DFT results

## Ag₃GeIn₄Sr₂ in P-4m2
r²SCAN results
unscreened plasma energy of free electrons: 4.75 eV
least unscreened plasma energy over polarisations: 3.40 eV
lowest plasmon: 10.91 eV
plasmonic quality −ε1/ε2 at 633 nm: 0.68
sunlight absorbed by an opaque piece: 34 %
daylight through a 10 nm film: 32 %

## Ti4InC2Bi in P-6m2
r²SCAN results
unscreened plasma energy of free electrons: 3.97 eV
least unscreened plasma energy over polarisations: 1.70 eV
lowest plasmon: 15.73 eV
plasmonic quality −ε1/ε2 at 633 nm: 0.10
sunlight absorbed by an opaque piece: 44 %
daylight through a 10 nm film: 28 %

## Pd8Zn2P in P4/mmm
r²SCAN results
unscreened plasma energy of free electrons: 4.45 eV
least unscreened plasma energy over polarisations: 4.27 eV
plasmonic quality −ε1/ε2 at 633 nm: 0.32
sunlight absorbed by an opaque piece: 37 %
daylight through a 10 nm film: 22 %
width of hyperbolic range: 0.00 eV

## AgBa₂Pt₄Sn₃ in P-4m2
r²SCAN results
unscreened plasma energy of free electrons: 4.27 eV
least unscreened plasma energy over polarisations: 3.07 eV
lowest plasmon: 11.43 eV
plasmonic quality −ε1/ε2 at 633 nm: 0.30
sunlight absorbed by an opaque piece: 41 %
daylight through a 10 nm film: 37 %